crystal & symmetry & theory & result \\
\hline
Y5Ru3 & I4/mcm & r2SCAN & formation energy -0.28 eV per atom \\
Li2CrCl4 & C2/c, No. 15 & r²SCAN+U & mean Bader charge (Li) 0.91 e; mean Bader charge (Cr) 1.39 e; mean Bader charge (Cl) -0.80 e \\
ZrRu4Sn3 & I4/mmm, No. 139 & r2SCAN & colour CIELAB (L*) 75; colour CIELAB (a*) -2; colour CIELAB (b*) 0.00; colour CIELAB (C*) 2 \\
Cs3(SeO4)2 & C2 & r2SCAN & energy above hull 72 meV/atom; cohesive energy 3.58 eV/atom; density 4.19 g/cm³ \\
BaPtAg2 & R3m, No. 160 & r2SCAN & unscreened plasma energy of free electrons 4.53 eV; least unscreened plasma energy over polarisations 2.83 eV; lowest plasmon 19.99 eV; sunlight absorbed by an opaque piece 47 %; daylight through a 10 nm film 44 %; width of hyperbolic range 0.05 eV \\
monoclinic Nb6C5 & - & r2SCAN & mean Bader charge (Nb) 1.56 e; mean Bader charge (C) -1.87 e \\
Mg3RhAg2In3 & P-62m, No. 189 & r2SCAN & resistivity times mean free path along worst axis 22.1 ×10⁻¹⁶ Ω m² \\
SrAg2InGa & Imm2, No. 44 & r2SCAN & states at the Fermi level 0.40 per eV per atom \\
C16H8Cl2CuN2O4 & P21, No. 4 & r²SCAN+rVV10 & energy above hull 318 meV/atom; cohesive energy 5.33 eV/atom; density 1.98 g/cm³ \\
BaSrSiO4 & P21/m, No. 11 & r2SCAN & formation energy -3.23 eV per atom \\
Au2Ge3 & P63/mmc, No. 194 & r2SCAN & reflectance (450 nm) 70 %; reflectance (550 nm) 74 %; reflectance (633 nm) 75 %; reflectance (650 nm) 74 % \\
RbAlTi2O6 & C2/c, No. 15 & r2SCAN & field gradient Vzz (Rb) 6.13 ×10²¹ V/m²; field gradient's asymmetry (Rb) 0.59; quadrupole coupling size (Rb) 19.8 MHz; highest NQR line (Rb) 10.4 MHz; field gradient Vzz (Al) 0.87 ×10²¹ V/m²; field gradient's asymmetry (Al) 0.38 \\